PBE run on Al1 Ga5 N6 (Cm), ε_biax = +3% in the (001) plane, all other strains zero finished: hole mass (harmonic mean over directions) = 0.398 m_e, energy relative to the unstrained cell = 24.91 meV/atom, mean in-plane stress, positive in tension = 10.92 GPa
LDA run on Se1 Te2 Zn3 (Imm2) finished: hole mass (harmonic mean over directions) = 0.194 m_e, shear modulus (Hill average) = 23.90 GPa, Young's modulus (Hill average) = 62.76 GPa, Poisson's ratio (Hill average) = 0.313, longitudinal speed of sound in a polycrystal = 3.942 km/s
r2SCAN run on orthorhombic LaTaO4 (remark: doubtful) finished: hole mass (harmonic mean over directions) = 2.570 m_e
PBE run on B3 Ga1 P2 Sb2 (R3m) finished: hole mass (harmonic mean over directions) = 0.232 m_e
PBEsol run on MgZnO2 (R3m), -1.5% biaxial strain in the (10-10) plane (remark: doubtful) finished: hole mass (harmonic mean over directions) = 0.711 m_e
WC run on As1 Be1 Li1 (P4/nmm), [100] axis strained uniaxially by -1% finished: hole mass (harmonic mean over directions) = 0.279 m_e, energy relative to the unstrained cell = 0.785 meV/atom, uniaxial stress, positive in tension = -1.784 GPa
MS2 run on CaBaSn2O6 (P4/mmm) (remark: doubtful) finished: hole mass (harmonic mean over directions) = 1.688 m_e
rev-vdW-DF2 run on W3MoSe6Te2 (P3m1), +0.75% biaxial strain in the (0001) plane finished: hole mass (harmonic mean over directions) = 0.883 m_e
r²SCAN+rVV10 run on Ag1 Cu3 O2 (R-3m) finished: hole mass (harmonic mean over directions) = 0.528 m_e, shear modulus (Hill average) = 9.02 GPa, Young's modulus (Hill average) = 26.20 GPa, elastic constant C11 = 108.2 GPa, elastic constant C12 = 73.30 GPa
PBE+D4 run on ordered AlSe0.5S0.5 (R3m), ε_biax = +2.4% in the (0001) plane, all other strains zero finished: hole mass (harmonic mean over directions) = 0.483 m_e, energy relative to the unstrained cell = 10.50 meV/atom, mean in-plane stress, positive in tension = 2.919 GPa
PBEsol run on ordered W0.25Mo0.75S2, sheet, uniaxially strained by +4.5% along a shortest lattice vector, transverse dimensions unchanged finished: hole mass (harmonic mean over directions) = 2.176 m_e, energy relative to the unstrained cell = 22.40 meV/atom, uniaxial stress, positive in tension = 5.445 N/m
PBEsol run on Ge2 N2 O1 (Cmc2_1), [001] axis strained uniaxially by -1.5% finished: hole mass (harmonic mean over directions) = 1.837 m_e, energy relative to the unstrained cell = 2.378 meV/atom, uniaxial stress, positive in tension = -3.253 GPa